Calculated properties

rhombohedral TaSe2H (R3m) / LDA / E_form -0.84 eV atom⁻¹
L12 Ni3Ge, (111) biaxial strain, ε = -1.5% / HSE06 / cell volume per atom 10.8 Å³/atom
α-AuO2F6 / PBEsol+SOC / total magnetic moment per atom 0.11 μB/atom
trigonal TiZr2S3Se3 (P3m1) / r2SCAN+rVV10 (remark: without LO-TO splitting) / maximum zone-center phonon frequency (no LO-TO splitting) 341 cm⁻¹
rhombohedral CaLa2HfO6 (R3) / SevenNet-l3i5 (machine-learned potential) / Voigt–Reuss–Hill shear modulus 53.04 GPa / VRH-averaged elastic modulus E 136.0 GPa / elastic stiffness coefficient c11 218.6 GPa / elastic stiffness coefficient c12 104.9 GPa / elastic stiffness coefficient c13 59.11 GPa / elastic stiffness coefficient c33 118.3 GPa
trigonal BaZrAs2O8 (P-3) / HSE06 / E_form -2.28 eV atom⁻¹
LaCu2Si (R-3m) / rSCAN / DOS within ~0.2 eV of EF 0.566 states/eV per atom / Fermi velocity averaged over the Fermi surface 4.904 10⁵ m/s
tetragonal Nb2Al3 (P4/m) / optB88-vdW / E_form -0.33 eV atom⁻¹